## MnSc2O4 (Fd-3m, #227)
r²SCAN+U results
bulk modulus B0: 157 GPa

## Cu5TeS4 (P-3m1, #164)
HSE06+D3 results
volume per atom: 18 Å³ per atom

## Li2Si2O5·10H2O (Cc, #9)
r²SCAN+rVV10 results
rigidity modulus: 13 GPa
Young's modulus E: 33 GPa

## Sr3Ni8B8 (P-1)
r2SCAN results
heat of formation: -0.3 eV atom⁻¹

## CoTiW2S6 (Pbcm, #57)
r²SCAN+rVV10 results
ρ_calc: 6.81 g/cm³
ΔE vs. competing phases: 47 meV atom⁻¹
E_coh: 5.50 eV atom⁻¹
electronic DOS g(EF): 0.19 per eV per atom

## Mn2SiO4 (Fddd, #70)
r2SCAN results
ρ_calc: 4.30 g/cm³
ΔE vs. competing phases: 10 meV atom⁻¹
E_coh: 5.62 eV atom⁻¹
measured: Mn2SiO4 (tephroite (olivine), Pnma): density 4.25 g/cm³

## Li2AcV2O6 (P4/mmm, #123)
r2SCAN results
stabilisation of the most favourable collinear or non-collinear magnetic structure with respect to FM: 36 meV per magnetic atom

## AuGeSe3 (P21/c)
r²SCAN+rVV10 results
net magnetization: 0.0 Bohr magnetons per atom

## Ba4IrO6(O2) (P3121)
r2SCAN results
spin-spiral stabilization energy relative to the most stable collinear configuration: 1.7 meV per magnetic atom
spin-spiral rotation angle per unit length: 408 ° per nm
spin-spiral period length 2π/q: 9 Å
spin-spiral turn angle between the closest neighbors that turn, measured from collinear alignment: 60 °

## Fe5NiRh3Ga (Amm2)
r2SCAN results
net magnetization: 1.8 Bohr magnetons per atom

## YSbSe (111) surface (P4/nmm, #129)
r²SCAN+D4 results
surface formation energy: 0.6 J/m2

## In3N (P3m1, #156)
r2SCAN results
heat of formation: 0.0 eV atom⁻¹